Computed values

At the LAK on r2SCAN geometries level, an O atom (bonded to 1 In, 1 Ga and 1 Zn; 2.73 Å from the defect) at an O vacancy (charge 0; the missing O was bonded to 1 Ga and 2 Zn; nearest metals Zn at 1.7 Å, Ga at 1.9 Å, Zn at 2.5 Å, Zn at 3.3 Å and Ga at 3.8 Å) in amorphous InGaZnO4 of low density (5.53 g/cm³) (remark: such values missed their lab check; a learned potential made the glass; it may ionize in a larger cell) shows a C_Q (e²qQ/h) of ¹⁷O of 5.01 MHz.